First-principles data

Ga at the As site near the cation-terminated In0.5Ga0.5As(001) interface with Al2O3 on top, 7.9 Å deep in In0.5Ga0.5As from its bottom cation-terminated (001) interface with Al2O3 (interface 2), site with 2 Ga and 2 In nearest neighbors; hybrid DFT (HSE06) (remark: one site in one model); net spin moment of the cell at charge +1: 1 μB; nearest-neighbour distance of the Ga atom (Ga–Ga), q = +1: 2.429 Å; IAO charge of the Ga atom, charge state +1: -0.07 e; Hirshfeld spin population of the most spin-polarized atom, Ga, charge state +1: 0.23 μB
formation of H2O and Si(OH)3(OPH2) from H2O2 and Si(OH)3(PH2) in aqueous solution, undissociated species, c = 1 mol/L, pure H2O as implicit solvent only; ωB97M-V/C-PCM//B3LYP-D4 (remark: checked against only a few measurements); ΔG at 25 °C: -409.7 kJ mol⁻¹
beta-Ga2O3 (space group C2/m), Ga_i-S_O associate, charge +3, on the Ga site with 4 O at 1.84 to 1.87 Å and the O site with 3 Ga at 1.84 to 1.94 Å, atom: Ga with 4 O at 1.75 to 1.90 Å and 1 Ga at 2.60 Å, part of the defect; DFT (r2SCAN); ground-state partial charge on gallium from Bader analysis: 1.85 e
amorphous HfO2 slab bearing 6.7 OH per square nanometer of surface, band of the symmetric Si-C stretch of CH3 bonded to Si (one mode per cell) at the reacting site after the step O-H* + SiMe3(NMe2) → O-SiMe3* + HNMe2, 1.2 nm² per periodic cell; rev-vdW-DF2 (remark: not checked against measurements; one small patch, and a learned potential made the glass; the product may have lower forms); IR intensity per cell with the field normal to the surface: 0.5 km/mol
reaction of the F⁻ anion with Sc(OH)F(H2O)–NHSc(OH)2(H2O) (model compound for ScN) that cleaves the Sc–N linkage in water, with 3 extra explicit water molecules and 1 M etchant, route where the new group first attaches to the metal; ωB97M-V/C-PCM//B3LYP-D4 (remark: this method missed its lab check; the change with temperature is unreliable; the metal has fewer neighbors than in many solids, so may react far more easily than its film; the metal may hold too few waters; ωB97M-V's barriers on metals are below measured ones; forms with a further bridge, which can be much lower, were left out); common logarithm of the transition-state theory (TST) rate per bond per second in 1 molar etchant at 80 °C: 5.2
Si3N4 capped with SiO2, O atom (bonded to 1 Si at 1.64 Å and 1 As at 1.83 Å with an angle of 110°; bonded to the added As; 0.9 Å into the amorphous Si3N4 from the interface) at a Si dangling bond (backed by two N and one O) with As in place of the Si (charge -1; spin moment 1 μB; 0.1 Å into the amorphous Si3N4 from the interface) in a stack; r2SCAN ΔSCF on HSE06 geometries (remark: atoms' shifts narrowly missed their lab check; one small model of the interface; the mean of any spin-split line); ΔBE (O 1s, same atom, with defect minus without): -1.57 eV
non-crystalline In–Ga–Zn oxide with [In]:[Ga]:[Zn] = 4:1:1, O atom (neighbours Ga at 1.89 Å (which has 5 O), In at 2.27 Å (5 O), In at 2.28 Å (6 O), In at 2.34 Å (7 O)), defect-free, melt-quenched sample 6, broadened by 1 eV, energy scale aligned to the experimental peak of ZnO; r2SCAN with half a core hole (remark: not checked against measurements; a learned potential made the glass); oxygen K-edge photoabsorption cross section at peak 1 of 2: 1.07 Mb; peak absorption cross section at the oxygen K edge (2nd peak out of 2): 0.99 Mb
zinc-blende CdTe (space group F-43m), Cu migration by the interstitial mechanism, path: the lowest for long-range travel, charge +1; DFT (PBEsol) (remark: a rival form or path lies close; not checked against measurements); lowest eigenvalue of the saddle-point elastic dipole tensor relative to the orientation-averaged ground state (positive for lattice expansion): -2.1 eV; middle eigenvalue of ΔP = P_saddle − ⟨P_ground state⟩, with ⟨ ⟩ the average over orientations (positive for lattice expansion): -1.9 eV; largest principal value of the saddle-point elastic dipole tensor relative to the orientationally averaged ground-state dipole tensor (positive for lattice expansion): 0.9 eV
non-crystalline In–Ga–Zn oxide with [In]:[Ga]:[Zn] = 1:1:2, O atom (bonded to 2 In and 2 Zn; 2.60 Å from the defect) at interstitial H (charge -1; as a hydroxyl; nearest metals Zn at 2.4 Å, Zn at 2.4 Å, Zn at 2.5 Å, Zn at 2.8 Å and In at 2.9 Å); LAK on r2SCAN geometries (remark: such values missed their lab check; a learned potential made the glass; it may ionize in a larger cell; metals trap two of the electrons, and in HSE06 such forms are almost never as stable as charge +1; includes a lasting rearrangement of the glass); ¹⁷O QCC (C_Q): 2.52 MHz
Mo (space group Im-3m), decohesion at a (100) layer of tantalum atoms substituting for molybdenum, Ta coverage 2.52 atoms nm⁻² or 1 per 4 primitive 1×1 cells, no net cell charge, cleavage through a 1.58 Å interlayer gap; DFT (r2SCAN) (remark: may be of another magnetic state; r2SCAN probably overstates the clean faces' magnetism); largest local moment μ_max for a cleavage gap opened by 2.2 Å without relaxation: 0.81 μB; largest site magnetic moment with the two halves moved rigidly far apart: 1.02 μB
SiH2Cl2* → SiHCl2* + H* on Si-terminated C54-TiSi2(111) with preadsorbed CH3 at 10.3 nm⁻², slab cell with a surface area of 1.36 nm²; r2SCAN+rVV10//rev-vdW-DF2 (remark: the same calculation in rev-vdW-DF2 missed its lab check on clean surfaces' barriers; the surface itself rearranges; the layer rearranges into a lower form than its reference; an adsorbed state may be short-lived; the layer has a lower arrangement that the search missed; counts from the reactant's rearranged layer; may include a further rebuilding of the surface; the barrier may be too low, as DFT didn't follow the whole path); activation energy from the adsorbed reactant: 1.94 eV
tetragonal TiSrO3 (space group I4/mcm), V_Ti defect, spin-polarized, total moment 1 μB at charge state -1 and 0 μB at charge state -2, not the lowest-energy structure but a metastable one at charge state -2; HSE06 + one-dimensional multiphonon theory (remark: one charge is never the lowest (negative U); depends on the cell's size; may include a distortion of the host itself; other routes probably dominate; such values missed their lab check badly, and real capture can be far faster); electron trapping cross-section at 300 K, direct multiphonon mechanism, trap charge -1 before capture: 1.1e-16 cm²; electron trapping cross-section at 150 K, direct multiphonon mechanism, trap charge -1 before capture: 1.6e-16 cm²; electron trapping cross-section at 450 K, direct multiphonon mechanism, trap charge -1 before capture: 8e-17 cm²; direct multiphonon electron capture coefficient at 300 K for the defect in charge state -1: 1.2e-09 cm³/s; local Arrhenius activation energy of the electron-capture cross-section σn at about 300 K, trap charge -1 before capture: -0.02 eV
a layer of atomic H on the Ru(10-11) surface, 10.6 H atoms/nm²; r2SCAN+rVV10 on rescaled rev-vdW-DF2 geometries (remark: the same calculation in rev-vdW-DF2 missed its lab check on pure metals); integral adsorption energy per H atom relative to ½ H2(g), negative if exothermic: -0.70 eV
amorphous In-Zn oxide (In:Zn = 1:2), O atom (bonded to 2 In and 2 Zn; 3.09 Å from the defect) at an O vacancy (charge +2; the missing O was bonded to 1 In and 3 Zn; nearest metals Zn at 1.8 Å, In at 2.5 Å, Zn at 2.5 Å, Zn at 2.6 Å and In at 3.3 Å); HSE06 on r2SCAN geometries (remark: such values missed their lab check; a learned potential made the glass; includes a lasting rearrangement of the glass); ¹⁷O QCC (C_Q): 1.78 MHz
amorphous Al2O3 bearing 7.2 OH groups per square nanometer, C atom (bonded to 3 H and C; one of 6 alike) of intact adsorbed 2,2,6,6-tetramethyl-3,5-heptanedione (enol), adsorbed at an areal density of 0.45/nm²; HSE06 ΔSCF on r2SCAN+rVV10 geometries (remark: not checked against measurements; one small patch, and a learned potential made the glass; the surface is metastable, as it has a lower form); core-level C 1s binding-energy shift (relative to C bonded to 3 H and C in gaseous Hthd, a mean over 6 such atoms): -0.28 eV
SiF3-NHSiF3 + H3PO4 reaction in water (Si–N bond breaking, silicon nitride cluster model), with 3 extra explicit water molecules and 1 M etchant, via an associative route; LC-ωPBE-D3(BJ)/SMD//B3LYP-D4 (remark: this method missed its lab check); G(reactant complex) − G(separated reactants) at 25 °C: 26.2 kJ mol⁻¹; ΔG_TS1 vs. isolated reactants (Si–O bond making plus 2 H transfers, T = 25 °C): 30.9 kJ mol⁻¹; G_rel of the 1st intermediate (adduct, T = 25 °C, referenced to separated reactants): -20.2 kJ mol⁻¹; G(TS2) − ΣG(isolated reactants) for the Si–O bond-forming step at 25 °C: 17.0 kJ mol⁻¹; G(INT2, adduct) − G(separated reactants) at 25 °C: 5.9 kJ mol⁻¹; relative Gibbs energy of the third transition state (hydrogen transfer, 25 °C, separated reactants = 0): 20.8 kJ mol⁻¹
water-solvated [Zr(C6H12NO3)(OH)(H2O)] complex, distorted octahedral, singlet, ligand bound by 3 alcohol O and 1 amine N; ligand, in any protonation state: triethanolamine; ωB97M-V/SMD//B3LYP-D4 with no outer waters; partial charge on Zr from IAO population analysis: 1.68 e; intrinsic atomic orbital charge on the triethanolamine ligand: -1.36 e; hydroxide ligand IAO charge: -0.47 e; intrinsic atomic orbital (IAO) charge of the aqua ligand: 0.15 e; charge of the most positive hydrogen atom in the intrinsic atomic orbital basis: 0.433 e
Pt on Ta's site in amorphous Ta50N32O18, mean over sites; DFT (r2SCAN) (remark: not checked against measurements; a learned potential made the glass); E_f of the substitutional defect relative to bulk Pt and bulk Ta: 0.98 eV
amorphous In-Ga-Zn oxide (In:Ga:Zn = 1:2:1), In atom (bonded to 6 O; to 7 O without the defect; 2.39 Å from the defect) at interstitial H (charge +1; as a hydroxyl; nearest metals Zn at 2.3 Å, In at 2.4 Å, Ga at 2.6 Å, In at 2.6 Å and Ga at 2.8 Å); HSE06 on r2SCAN geometries (remark: such values missed their lab check, which had only other elements; a learned potential made the glass); ¹¹⁵In NQCC (C_Q): -120 MHz
2H-AlN, V_N-Ca_Al associate, charge -1, spin 1/2, about C1 symmetry, nucleus: Al with 3 N at 1.88 to 1.92 Å, with the most spin; r2SCAN on HSE06 geometries (remark: the isotropic part lacks core polarization); ²⁷Al isotropic hyperfine coupling constant: 397 MHz; axial part b of the aluminum-27 hyperfine interaction (A∥ = A_iso + 2b): 26.9 MHz
Ga-Zn-O in the amorphous phase (Ga:Zn at. ratio 2:1), O atom (neighbours Ga at 1.83 Å (which has 4 O), Ga at 1.87 Å (5 O), Zn at 1.95 Å (4 O)), defect-free, melt-quenched sample 1, broadened by 1 eV, energy scale aligned to the experimental peak of ZnO; r2SCAN with a full core hole (remark: not checked against measurements; a learned potential made the glass); oxygen K-edge photoabsorption cross section at peak 1 of 2: 1.17 Mb; peak absorption cross section at the oxygen K edge (2nd peak out of 2): 0.59 Mb
reaction Al(Me-amd)I* → AlI* + Me-amd* on NiAl(100), Me-amd: N,N'-dimethylacetamidinate; non-spin-polarized r2SCAN+rVV10//rev-vdW-DF2 (remark: the same calculation in rev-vdW-DF2 missed its lab check; these minima needn't be the lowest); Ea (forward, from the last local minimum before the TS): 0.040 eV; barrier of the reverse reaction from the nearest minimum on the product side of the transition state: 1.152 eV
amorphous HfAl2O5 network, reaction Hf-O + HCl → Hf-Cl + H-O of one molecule with one Hf-O bond, at one 3.89 Å bond picked for a low transition state and for a low product, with the attacked Hf bonded to 6 O, and the leaving O to 1 Al and 2 Hf at angles of 64°, 67° and 134° to the bond; r2SCAN+rVV10 (remark: this method missed its lab check on reaction energies; a learned potential made the glass; other bonds change too; the search is unsure in glasses with a metal; the molecule falls apart with no barrier; the attacked bond doesn't fully break; counted from a lower form of the glass); ΔG_rxn (25 °C, each gas at 1 bar): -0.16 eV; ΔG_rxn (400 °C, each gas at 1 bar): 0.45 eV; ΔG_rxn (900 °C, each gas at 1 bar): 1.25 eV
amorphous Ru50Zr50 with one Zr atom replaced by V, site-averaged; RPBE on r2SCAN geometries (remark: not checked against measurements; a learned potential made the glass; only 1 site gave a value); E_f of the substitutional defect relative to bulk V and bulk Zr: 1.12 eV